HSE06 on r2SCAN geometries run on amorphous In-Ga-Zn oxide (In:Ga:Zn = 10:1:1), O atom (neighbours Ga at 1.93 Å (which has 4 O), In at 2.10 Å (4 O), In at 2.26 Å (5 O), In at 2.29 Å (4 O); 5.27 Å from the defect) at an O vacancy holding one H (charge 0; as H on metal; the missing O was bonded to 2 In and 1 Ga; nearest metals Ga at 2.1 Å, In at 2.4 Å, In at 2.8 Å, In at 3.2 Å and In at 3.5 Å) (remark: a learned potential made the glass; it may ionize in a larger cell; this form is never the stable one in HSE06) finished: s-orbital spin population in the atom's PAW sphere = 0.012 electrons, p-electron spin moment of the atom within its PAW sphere = 0.049 electrons
r2SCAN+rVV10//rev-vdW-DF2 run on bond scission in CHCCHCHC* to give CHCCH* and CHC* on the N-terminated ε-TaN(101̄1) slab (remark: the same calculation in rev-vdW-DF2 missed its lab check; the barrier may be far too high, as the path may not begin at the reactant's lowest pose) finished: intrinsic activation energy of the surface step, from the adsorbed reactant = 1.05 eV
r2SCAN with half a core hole run on amorphous Ga-Zn oxide (Ga:Zn = 1:1), O atom (neighbours Ga at 1.91 Å (which has 4 O), Zn at 1.92 Å (4 O), Zn at 1.98 Å (4 O), Zn at 2.17 Å (4 O); 3.84 Å from the defect) at an O vacancy (charge 0; the missing O was bonded to 2 Ga and 1 Zn; nearest metals Ga at 1.5 Å, Ga at 1.7 Å, Ga at 3.5 Å, Ga at 3.6 Å and Zn at 3.6 Å) (remark: such values missed their lab check; a learned potential made the glass; includes a lasting rearrangement of the glass) finished: defect-induced shift of the same atom's O K-edge onset = 0.65 eV, shift in the center of gravity of the O K-edge absorption relative to the same atom without the defect = 0.11 eV
DFT (r2SCAN) run on W (Pm-3n), Os on W's site, the lowest of the inequivalent sites (remark: not checked against measurements) finished: dissolution energy of Os, referenced to bulk Os = -0.23 eV
DFT (r2SCAN) run on TiTaN₂ (I4₁/amd, tetragonal), manganese at the nitrogen position (Mn(N)), alloy with an ordered atomic arrangement finished: Bader charge on Mn = -0.28 e, magnetic moment on the Mn atom = 0 μB, Ω_rel = 10.7 Å3, shortest Mn-N interatomic distance = 2.07 Å, shortest Mn-Ti interatomic distance = 2.12 Å, shortest Mn-Ta interatomic distance = 2.26 Å
DFT (r2SCAN) run on monoclinic zirconia, lithium at the zirconium position (Li(Zr)), in the q = -1 charge state finished: Zr Bader charge (one atom, 3.2 Å from the defect center) = 2.66 e, Zr Bader charge (one atom, 3.3 Å from the defect center) = 2.64 e, 2-atom average of the Zr net atomic charge (Bader) at 3.5 Å from the defect center = 2.66 e, O Bader charge (one atom, 3.5 Å from the defect center) = -1.30 e, 2-atom average of the O net atomic charge (Bader) at 3.6 Å from the defect center = -1.30 e, Zr Bader charge (one atom, 3.6 Å from the defect center) = 2.63 e
PBEsol + Kubo-Greenwood run on Zr₃Al (Pm3̄m, cubic), randomly located aluminum vacancy defects (V_Al), 5.8 defects per 100 lattice sites, i.e. 23% of the Al sublattice, static lattice, directionally averaged (remark: the extrapolation to zero broadening is over 20% unsure; may be somewhat high, as the method gives the perfect crystal a resistivity too) finished: residual resistivity ρ0 = 53.2 μΩ cm, ratio of residual resistivity ρ0 to defect content = 9.2 μΩ cm per % of sites
hybrid DFT (HSE06) run on hafnium oxide (Pca2₁, orthorhombic), aluminum at the hafnium position neighboring nitrogen at the oxygen position (Al(Hf)–N(O)), charge +3, spin 1/2, on the O site with 3 Hf at a mean 2.10 Å, about C1 symmetry, nucleus: Al with 4 O at 1.79 to 1.89 Å, 1 N at 1.95 Å and 2 Hf at 2.89 to 2.91 Å, part of the defect, 1.95 Å from the atom with the most spin (remark: the electron may be partly the host's own; the isotropic part lacks core polarization) finished: ²⁷Al isotropic hyperfine coupling constant = 31.8 MHz, axial part b of the aluminum-27 hyperfine interaction (A∥ = A_iso + 2b) = 5.24 MHz
PBEsol on rescaled r2SCAN geometries run on titanium disilicide (Cmcm, orthorhombic), free-standing [100] nanowire (d = 0.78 nm), Ti₄Si₈ per period, 12 atoms in total finished: g(EF), electronic density of states per atom at the Fermi level = 0.904 states/(eV atom)
LAK on r2SCAN geometries run on low-density a-InGaZnO₄ (ρ = 5.53 g/cm³), In atom (neighbours O at 2.08, 2.09, 2.11, 2.12 and 2.30 Å; nearest metal Zn at 3.08 Å; 4.62 Å from the defect) at an O vacancy holding one H (charge 0; as H on metal; the missing O was bonded to 1 In, 1 Ga and 1 Zn; nearest metals Ga at 1.7 Å, Zn at 2.2 Å, In at 2.3 Å, Ga at 2.8 Å and Ga at 3.3 Å) (remark: not checked against measurements; a learned potential made the glass; it may ionize in a larger cell; the isotropic part lacks core polarization; this form is never the stable one in HSE06) finished: ¹¹⁵In Fermi contact hyperfine coupling = 144 MHz, principal ¹¹⁵In hyperfine coupling constant of least magnitude = 143 MHz, intermediate-magnitude principal value of the ¹¹⁵In hyperfine tensor = 143 MHz, principal ¹¹⁵In hyperfine coupling constant of greatest magnitude = 145 MHz
TASK on r2SCAN geometries run on GaAlAs₂ (space group P-4m2) with 6.25% of the As atoms replaced by S (1.4×10²¹ cm⁻³), non-SOC calculation, ordered alloy host at its undoped r2SCAN lattice constants, periodic neutral impurity array (remark: the same calculation in HSE06 missed its lab check; the sampled k-points may miss some valleys) finished: Fermi level position with respect to the valence band edge (EF − Ev) = 2.511 eV, conduction-electron optical mass m_opt = 0.400 mₑ, unscreened Drude plasma energy = 2.17 eV
optB88-vdW//rev-vdW-DF2 run on reaction AlH(Me-amd)* → Al(Me-amd)* + H* on Cu(111), Me-amd: N,N'-dimethylacetamidinate (remark: the same calculation in rev-vdW-DF2 missed its lab check) finished: intrinsic activation energy of the surface step, from the adsorbed reactant = 0.15 eV
r2SCAN+rVV10 run on unpassivated germanium (100) in the p(2×2) tilted-dimer structure, N atom (in C6H18HfN3; bonded to 2 C and Hf) of the adsorbed product of the step Hf(NMe2)3* → Hf(NMe2)2* + NMe2* (earlier: Hf(NMe2)4 dissociates at its bond to NMe2), θ = 0.78 nm⁻² (remark: the product may have lower forms) finished: internuclear distance of the nitrogen-carbon bond = 1.45 Å, internuclear distance of the nitrogen-hafnium bond = 2.00 Å, z − z(top heavy atom of the adsorbate-free surface) = 2.1 Å
DD-PBE0 on HSE06 geometries run on A-lanthanum oxide, vanadium at the lanthanum position, charge 0, spin 1, about C3v symmetry, nucleus: O with 5 La at 2.43 to 2.80 Å, 3.46 Å from the atom with the most spin, mean of 3 alike finished: Fermi contact hyperfine coupling a_iso of ¹⁷O = -0.50 MHz, anisotropic part b of the ¹⁷O hyperfine interaction (A∥ = a_iso + 2b) = -0.32 MHz, quadrupolar coupling constant χ of oxygen-17 = 1.21 MHz, Voronoi atomic spin population ρ = 0.002 electrons
binary-encounter-Bethe (BEB) theory on Hartree-Fock orbitals with an ωB97M-V threshold run on gaseous RuOBr2, name: dibromooxoruthenium (remark: not checked against measurements; Hartree-Fock's electronic state differs from DFT's, so it's rougher; a ground state's spin is unsure) finished: electron-impact ionisation rate coefficient for Maxwellian electrons at kT = 2 eV = 2.9e-16 m³/s
hybrid DFT (HSE06) run on 2H-aluminum nitride, hafnium at the aluminum position neighboring silicon at the aluminum position (Hf(Al)–Si(Al)), charge +1, spin 1/2, about C1 symmetry, nucleus: N with 1 Si at 1.73 Å, 2 Al at 1.92 to 1.94 Å and 1 Hf at 2.13 Å, 2.13 Å from the atom with the most spin (remark: sensitive to the k-mesh) finished: ¹⁴N isotropic hyperfine coupling constant = 10.2 MHz, dipolar hyperfine coupling T of ¹⁴N (A∥ = A_iso + 2T) = 1.37 MHz, ¹⁴N quadrupole coupling constant e²qQ/h = -1.11 MHz, EFG asymmetry (Vxx − Vyy)/Vzz = 0.57, Voronoi atomic spin population ρ = 0.060 electrons, s-orbital spin population in the atom's PAW sphere = 0.003 electrons